Calculated properties

- Ca2SnO4 (calcium orthostannate) (Pnma): r2SCAN+rVV10 theoretical smallest direct gap 2.934 eV; vs experimental value: Ca2SnO4 (Pbam): band gap = 5.05 eV
- lithium silver lutetium selenide (Li3AgLu4Se8) (P-3m1): optPBE-vdW theoretical smallest direct gap 1.407 eV
- calcium hafnium titanium oxide (Ca2HfTiO6) (I4/m): RS-DDH theoretical smallest direct gap 4.867 eV
- In2Al4AsPSb4 (Cm): hybrid DFT (HSE06) theoretical smallest direct gap 0.339 eV
- MgScInSiO6 (R3): hybrid DFT (HSE06) theoretical smallest direct gap 5.244 eV
- barium lead hafnium oxide (BaPbHf2O6) (Pmm2), +4.5% shear strain between [001] and [010]: DFT (PBEsol) theoretical smallest direct gap 3.666 eV
- SrPb2SnTe4 (P4/mmm), +0.75% shear strain between [110] and [001]: GLLB-SC theoretical smallest direct gap 1.438 eV
- calcium gallium niobium oxide (Ca2GaNbO6) (I4/m), on the lattice of Sr2GaNbO6: hybrid DFT (HSE06) theoretical smallest direct gap 5.126 eV
- akimotoite (magnesium metasilicate), -4.5% uniaxial strain along [1-100]: GLLB-SC theoretical smallest direct gap 10.12 eV; vs experimental value: unstrained MgSiO3 (enstatite, Pbca): band gap = 8.8 eV (300 K, normal-incidence specular reflectance)
- sodium scandium indium chloride (Na2ScInCl6) (R3), +2.25% uniaxial strain along [1-100], other dimensions held: hybrid DFT (HSE06) theoretical smallest direct gap 3.745 eV
- ordered Mg0.75Zn0.25O (R-3m): DFT (PBEsol) theoretical smallest direct gap 3.214 eV
- CaSbO3 (R-3), +4.5% shear strain between [11-20] and [0001]: LAK theoretical smallest direct gap 2.597 eV
- MgCdHg2S4 (P3m1): DFT (r2SCAN) theoretical smallest direct gap 0.503 eV
- hexagonal calcium hydride, started as Cmcm: hybrid DFT (HSE06) theoretical smallest direct gap 3.479 eV, median of the optical transition energies 6.628 eV, energy per atom referenced to the P63/mmc structure 0.00 meV/atom
- MgV2O2F8 (C2/m), at 1 GPa: HSE06+D3 theoretical smallest direct gap 5.465 eV
- orthorhombic zinc silicon nitride (Pna2_1): HSE06@PBE theoretical smallest direct gap 5.204 eV
- cesium scandium mercury fluoride (CsScHgF6) (P312): r2SCANh theoretical smallest direct gap 4.980 eV
- ZnGaNO (Pca2_1), -1.5% uniaxial strain along [100]: hybrid DFT (HSE06) theoretical smallest direct gap 2.660 eV
- Mg4Cd4Te3SSe4 (P1): hybrid DFT (HSE06) theoretical smallest direct gap 0.611 eV
- CTe2 (carbon ditelluride) (Cmce): HSE06+D3 theoretical smallest direct gap 1.707 eV
- SrMg2Sb2O8 (P-3): DSH theoretical smallest direct gap 6.450 eV
- Na2Zn2AsP (P-4m2): hybrid DFT (HSE06) theoretical smallest direct gap 1.104 eV, hole effective mass (harmonic mean over directions) 0.176 m0
- RbVP2O8 (C2/m): PBEsol+U theoretical smallest direct gap 1.308 eV
- C10H12As2O4 (P-1): HSE06+D3 theoretical smallest direct gap 5.007 eV
- gallium scandium nitride (GaSc2N3) (Cmcm), +3% biaxial strain in the (100) plane, other dimensions held: hybrid DFT (HSE06) theoretical smallest direct gap 2.302 eV
- titanium molybdenum sulfide (TiMo2S6) (Cm): HSE06+D3(BJ) theoretical smallest direct gap 0.561 eV
- HfZrSi4C6 (Cm), -1% biaxial strain in the (001) plane: GW (G0W0 from r2SCAN) theoretical smallest direct gap 1.005 eV
- PbO2 (lead dioxide) (I4_1/amd): hybrid DFT (HSE06) theoretical smallest direct gap 1.341 eV
- Ga4Al3SbAs6 (R3m): hybrid DFT (HSE06) theoretical smallest direct gap 0.751 eV
- chalcopyrite copper gallium diselenide, +2.4% shear strain between [110] and [001]: DFT (r2SCAN) theoretical smallest direct gap 0.540 eV; vs experimental value: unstrained CuGaSe2 (chalcopyrite, I-42d): band gap = 1.73 eV (low temperature)
- magnesium cadmium lead oxide (MgCdPb2O4) (Pmm2): r2SCAN+D3(BJ) theoretical smallest direct gap 2.034 eV
- potassium tantalum niobium oxide (K2TaNbO6) (Cm), +1% uniaxial strain along [001]: DFT (r2SCAN) theoretical smallest direct gap 2.973 eV